First-principles data

With PBEsol, we obtain for PtNi5 (Pmmm, #47) a magnetic moment per atom of 0.61 μB/atom. With r²SCAN, we obtain for an ultrathin sheet of BaGeO2 a harmonic mean of the directional hole effective masses of 1.929 m₀. With MACE-MPA-0+D3(BJ) (machine-learned potential), we obtain for ordered Mg0.5Zn0.5Se (P3m1, #156) a polycrystalline shear modulus in the Voigt-Reuss-Hill approximation of 18.45 GPa, a Young's modulus E in the Hill approximation of 49.74 GPa, a C11 of 83.38 GPa, a C12 of 46.10 GPa, a C13 of 35.37 GPa and a C33 of 90.88 GPa. With r²SCAN, we obtain for La8Co4O17 (C2, #5) a magnetic moment per atom of 0.34 μB/atom. Calculations on an ultrathin sheet of CdAs2SnS6 with PBE yield an electron affinity of 4.57 eV. With r²SCAN, we obtain for CsGeI2Br (P4/mmm, #123) a mean atomic volume of 39.7 Å^3/atom. Calculations on RhCo2 (C2/m, #12) (-3% uniaxial strain parallel to [010]) with LDA yield a theoretical VBM–CBM gap of 0.00 eV. Calculations on Al5P3As2 (I-4m2) (-0.75% biaxial strain in the (110) plane) with GFN1-xTB (tight binding) yield a mean atomic volume of 21.3 Å^3/atom.